Calculated properties

[Cr(C10H12N2O8)]⁻ in aqueous solution, octahedral, quartet, ligand bound by 2 amine N and 4 carboxyl O; ligand, in any protonation state: ethylenediaminetetraacetate by B3LYP-D4/C-PCM with 12 explicit outer waters -> average Cr–O(carboxyl) bond length 1.977 Å, ⟨r(Cr–N_amine)⟩ 2.083 Å, number of H-bonds donated by the solute to the outer waters 0.00, total number of HBs accepted from the outer solvating waters 8
amorphous GaZnO_x (Ga/Zn = 1/5), Zn atom (bonded to 4 O; 3.60 Å from the defect) at an O vacancy holding one H (charge +1; as H on metal; the missing O was bonded to 1 Ga and 2 Zn; nearest metals Zn at 1.7 Å, Zn at 1.8 Å, Ga at 2.9 Å, Zn at 3.0 Å and Zn at 3.5 Å) by DFT-r2SCAN (remark: not checked against measurements; a learned potential made the glass; without the cell's charged background, about 0.2 eV higher per unit of positive charge; with the core hole its sign may differ) -> initial-state Zn 1s binding energy relative to the average for zinc in the defect-free film -0.31 eV, ΔE_B(Zn 1s, initial state) with respect to the same site in the defect-free cell -0.04 eV
reaction AlH3(N(CH3)3)* → AlH2(N(CH3)3)* + H* on Al-terminated RuAl(100) precovered with 1.9 chd per nm², 1.61 nm² cell, chd: 1,3-cyclohexadiene by harmonic transition-state theory on optB88-vdW//rev-vdW-DF2 (remark: the same calculation in rev-vdW-DF2 missed its lab check on clean surfaces' barriers; may be too fast, as any rise to the separated fragments isn't counted) -> 200 °C forward rate constant, log10(k/s⁻¹) 6.0, 300 °C forward rate constant, log10(k/s⁻¹) 7.3, 400 °C forward rate constant, log10(k/s⁻¹) 8.2, log10 of the probability of reaction per impinging gas molecule at 300 °C, provided the layer does not block it 0.0
fluorinated anatase TiO2(101), with 10.3 F per nm², reaction TiH2* + F* + SiH4(g) → TiH3* + SiH3F(g) at a top Ti atom (originally bonded to 4 O and 2 F), periodic surface cell, 1.16 nm² in area by RPBE//r2SCAN+rVV10 (remark: not checked against measurements; a state may be metastable) -> energy change on ligand uptake 1.37 eV
ZnInGaO4 (R3m, no. 160), point defect Mn_In, ordered cell, 1 × 10²⁰ defects per cm³, each with charge +1 and 3 unpaired electrons, no phonon scattering by free carriers by PBEsol (partly with r2SCAN force constants) + T-matrix and Boltzmann transport (remark: the same calculation in r2SCAN missed its lab check on dopants that give free carriers; the defect's scattering is probably a little low; leaves out scattering by the defect's spin or reorientation; the change in the bonds probably reaches beyond the atoms calculated; the real, disordered material conducts heat much less well) -> lattice thermal conductivity perpendicular to the c axis at 300 K 22.8 W/(m·K), lattice contribution to the thermal conductivity in the c direction at 300 K 15.5 W/(m·K)
TDMAHf on a bare silver (111) surface, intact molecule, surface coverage 0.87 nm^-2 by r2SCAN+rVV10 -> Bader charge on the adsorbate (net, positive for electron loss) 0.10 e, adsorbate-induced work function change -1.20 eV
glassy SiO_x at x = 1.5 (Si44O66 structural model), reaction Si-Si + HCl → Si-Cl + H-Si of one molecule with one Si-Si bond, at one 2.38 Å bond picked for a low transition state, with the attacked Si bonded to 3 O and 1 Si, and the leaving Si to 2 O and 2 Si at angles of 108°, 108° and 115° to the bond, with the molecule beside it, before it reacts by r2SCAN+rVV10 (remark: the glass is a bond-switching model) -> r(Si_attacked···Si_leaving) 2.38 Å, d(Si–Cl) between the attacked atom and the Cl from the molecule 4.09 Å, distance of the transferred hydrogen atom from the molecule's chlorine atom 1.29 Å, distance between the leaving Si and the transferred H 2.78 Å
ZrSiO4 (I41/amd), C migration by the interstitial mechanism, path: the lowest for long-range travel along one line, charge -2 by DFT-r2SCAN (remark: a rival form or path lies close; not checked against measurements) -> activation energy for migration under hydrostatic strain, volume change -1.5% 1.399 eV, activation energy for migration under hydrostatic strain, volume change +1.5% 1.764 eV, migration energy at -2% biaxial strain in the (001) plane 1.018 eV, migration energy at +2% biaxial strain in the (001) plane 2.090 eV, activation energy for migration in the most favorable orientation, uniaxially stressed along [100] to -1% strain 1.397 eV, activation energy for migration in the most favorable orientation, uniaxially stressed along [100] to +1% strain 1.656 eV
clean Ir(111) surface, band of the antisymmetric deformation of CH3 bonded to Ir (2 modes per cell) at the reacting site before the step Me* → CH2* + H* (earlier: Me is adsorbed alone), computational cell 1.0 nm² in area by r2SCAN+rVV10 (remark: such values missed their lab check in r2SCAN+rVV10) -> intensity-weighted band center in the harmonic approximation 1421 cm⁻¹, harmonic wavenumber ν̃ of the deuterated analogue (D instead of H) 1034 cm⁻¹
non-crystalline Ga2O3, Ga atom (bonded to 4 O; 3.81 Å from the defect) at an O vacancy holding one H (charge +1; as H on metal; the missing O was bonded to 3 Ga; nearest metals Ga at 1.9 Å, Ga at 2.0 Å, Ga at 2.4 Å, Ga at 2.8 Å and Ga at 3.6 Å) by HSE06 on r2SCAN geometries (remark: such values missed their lab check; a learned potential made the glass) -> ⁷¹Ga NMR quadrupolar coupling parameter C_Q 29.0 MHz
amorphous Ga-Zn oxide (Ga:Zn = 5:1), O atom (bonded to 2 Ga and 1 Zn; 3.27 Å from the defect) at an O vacancy holding two H (charge +2; as one H on metal and a hydroxyl; the missing O was bonded to 3 Ga; nearest metals Ga at 1.8 Å, Ga at 1.8 Å, Ga at 2.5 Å, Ga at 3.3 Å and Ga at 3.4 Å) by DFT-r2SCAN (remark: not checked against measurements; a learned potential made the glass; without the cell's charged background, about 0.2 eV higher per unit of positive charge; with the core hole its sign may differ) -> initial-state O 1s binding energy relative to the average for oxygen in the defect-free film -0.28 eV, ΔE_B(O 1s, initial state) with respect to the same site in the defect-free cell 0.18 eV
the reaction Mo(CH2CHCH2)Cp(CO)2* + O* → Mo(CH2CCH2)Cp(CO)2* + OH* on Mo(111) by rev-vdW-DF2 (remark: this method puts whole depositions too far uphill) -> ΔE of reaction with adsorbates at infinite separation 0.15 eV
AlSb (F-43m), recoiling Al atom, bonded to 4 Sb, 144-atom cell at 0 K, kicked along [0.34 0.92 -1], 49° from pointing at a bonded neighbour, on a line that passes 1.1 Å from the Al atom 4.2 Å ahead by r2SCAN molecular dynamics -> peak displacement of the struck atom (6.91 eV recoil) 3.76 Å, peak displacement of the struck atom (7.57 eV recoil) 5.47 Å, peak displacement of the struck atom (8.29 eV recoil) 5.71 Å
formation of Ti(CH2)Cl3 and H2O from Ti(CH3)Cl3 and OH via gas-phase abstraction by CCSD(T)//ωB97X-D3(BJ) (remark: the same calculation in ωB97M-V missed its lab check on transition metals' reaction enthalpies) -> ΔH_r(T = 298 K) -79.5 kJ mol⁻¹
surface reaction Mo(NH3)P(PF3)(ads) → Mo(NH3)(PF3)(ads) + P(ads) on the Mo/N-terminated (001) plane of β-Mo2N by harmonic transition-state theory on optB88-vdW//rev-vdW-DF2 (remark: the same calculation in rev-vdW-DF2 missed its lab check on barriers) -> 200 °C forward rate constant, log10(k/s⁻¹) 5.4, 300 °C forward rate constant, log10(k/s⁻¹) 6.7, 400 °C forward rate constant, log10(k/s⁻¹) 7.6, lg(k_rev/s⁻¹) at 300 °C, site-normalised, unit coverages 10.4
hydroxylated monoclinic HfO2(-111), with 2.3 terminal OH and 2.3 bridging OH per nm², after adding 3.1 HF per nm², one impact of a neutral 25 eV Ar atom, polar angle 0°, aim 0.1 Å from highest Hf, trajectory clearing F at 0.3 Å above the top by 0.69 Å and Hf at 1.6 Å below the top by 0.10 Å, T_slab = 0 K, depth origin at the host's highest atom, positive downward by r2SCAN molecular dynamics (remark: one trajectory, not a mean) -> instantaneous separation r between the projectile and its nearest neighbour at 58.3 fs 2.22 Å, instantaneous separation r between the projectile and its nearest neighbour at 96.4 fs 2.40 Å, instantaneous separation r between the projectile and its nearest neighbour at 118.4 fs 2.53 Å, instantaneous separation r between the projectile and its nearest neighbour at 140.4 fs 2.91 Å, instantaneous separation r between the projectile and its nearest neighbour at 181.6 fs 3.15 Å
amorphous In-Ga-Zn oxide (In:Ga:Zn = 1:4:1), O atom (bonded to 1 In, 1 Ga and 2 Zn; 2.88 Å from the defect) at an O vacancy holding one H (charge -1; as H on metal; the missing O was bonded to 1 In, 1 Ga and 1 Zn; nearest metals Zn at 2.2 Å, Ga at 2.2 Å, In at 2.5 Å, Ga at 2.8 Å and Zn at 3.1 Å) by LAK on r2SCAN geometries (remark: such values missed their lab check; a learned potential made the glass; it may ionize in a larger cell; metals trap two of the electrons, and in HSE06 such forms are almost never as stable as charge +1) -> C_Q(¹⁷O) 1.86 MHz
4H-SiC (P63mc), Al on Si's site next to interstitial O, in its lowest form at each charge by DFT-r2SCAN (remark: not checked against measurements) -> relaxation volume in charge state +1 with the Fermi level at the valence band maximum 12.7 Å3, relaxation volume of the defect with charge +1, electron chemical potential at the CBM 13.1 Å3, formation energy shift per percent of tensile biaxial (001) strain, q = +1, at E_F = E_V -323 meV/%, strain derivative of the defect formation energy for uniaxial stress along [100] (tensile strain positive), charge state +1, E_F at the VBM, minimum over defect orientations -146 meV/%, maximum strain derivative of the defect formation energy over orientations, uniaxial tension along [100], charge state +1, Fermi level at the VBM -95 meV/%
CuI (F-43m), in tension along [100], other stresses relaxed by DFT-r2SCAN -> frequency of the softest non-translational phonon mode in a small supercell under 22.5% tensile strain (negative values denote imaginary modes) 0.97 THz, frequency of the softest non-translational phonon mode in a small supercell under 27.5% tensile strain (negative values denote imaginary modes) 0.63 THz
α-cristobalite SiO2(101) with 4.9 single silanols per nm², band of the skeletal bend at CH bonded to two C and Hf (mixed with the bend of CH bonded to two C and Hf; skeletal bend at Hf bonded to 11 C and O; the higher in wavenumber of 2 such; 4 modes per cell) at the reacting site after the step O-H* + HfCp2Me2 → O-Hf(C5H5)2Me* + CH4, 1.6 nm² cell by rev-vdW-DF2 (remark: not checked against measurements; the product may have lower forms) -> infrared intensity per cell for polarization perpendicular to the surface 3.7 km/mol
the aqueous cleavage of the Si-O bond of Si(OH)3-OSO2OH (a cluster model of SiO2 in sulfuric acid) by OH⁻ with N(CH3)4⁺, 3 further explicit waters, etchant at 1 mol/L, its parts already together, associative path by PBE0-D3(BJ)/SMD//B3LYP-D4 (remark: this method missed its lab check; no saddle was found, so a constrained structure stands in for it) -> free-energy change from the separated reactants to the second transition state (Si–O bond scission accompanied by hydrogen transfer) at 25 °C -100.7 kJ mol⁻¹
HfZrO4 (Pc, no. 7), point defect Rh_Hf, M_tot = 0 μ_B at q = -3, M_tot = 1 μ_B at q = -4, metastable state at q = -3 by DFT-HSE06 (remark: it has rearranged away from the named sites; one charge is never the lowest (negative U); the host also self-traps holes; such energies were too low in their lab check) -> photon energy of vertical emission on hole capture at charge -4, if radiative 3.23 eV
polar o-ZrO2 with 6.25% of the cations replaced by Er and 1.56% of the O sites left vacant as compensation, (001) film, -2% biaxial strain, one Zr30Er2O63 SQS by DFT (LDA) (remark: not checked against measurements; 4f levels left out) -> calculated band-gap energy (counting any defect levels) 3.33 eV
elementary step SiH2I2* → SiH2I* + I* on tetragonal MoSi2(112) (Si termination) with PF3 pre-adsorbed at 4.0 per nm², slab area 1.24 × 10⁻¹⁴ cm² per cell by optB88-vdW//rev-vdW-DF2 (remark: the same calculation in rev-vdW-DF2 missed its lab check on clean surfaces' barriers; the layer has a lower arrangement that the search missed; the surface itself rearranges; counts from the reactant's rearranged layer; the top may be too high, as its layer is in a higher form than the reactant's; the search may have missed a lower arrangement of the layer; only an estimate, as no saddle converged; it binds differently on the clean surface) -> ΔE_TS relative to the clean surface (gas-phase reference for both) 0.20 eV